Simulation summary

r2SCAN+rVV10 on rev-vdW-DF2 geometries run on bare GaN(10-10) surface, ordered monolayer of the carboxylic acid C13H23F3O2 (R-COOH → RCOO* + H*, R = 12,12,12-trifluorododecyl, H* on a surface anion), molecules packed at 2.43 per nm², 2 to a cell (remark: this kind of calculation missed its lab check; such changes were mostly too negative) finished: change in work function on coating (the step in the vacuum level, with no band bending) = -0.52 eV
rev-vdW-DF2 run on clean Rh(111), ordered monolayer of the phosphonic acid C10H6F17O3P (R-PO(OH)2 → RPO3* + H2, R = 1H,1H,2H,2H-perfluorodecyl), molecules packed at 3.22 per nm², 2 to a cell (remark: this kind of calculation missed its lab check; such changes were mostly too negative) finished: change in work function on coating = 1.05 eV
rev-vdW-DF2 run on bare TiC(100) surface, ordered monolayer of the amine C8H19N (R-NH2 → RNH2*, R = octyl), molecules packed at 3.57 per nm², 1 to a cell (remark: this kind of calculation missed its lab check; such changes were mostly too negative) finished: change in work function on coating = -1.98 eV
r2SCAN+rVV10 on rev-vdW-DF2 geometries run on clean Ni(111), ordered monolayer of the amine C6H7N (R-NH2 → RNH2*, R = phenyl), molecules packed at 4.81 per nm², 2 to a cell (remark: this kind of calculation missed its lab check; such changes were mostly too negative) finished: change in work function on coating = -2.64 eV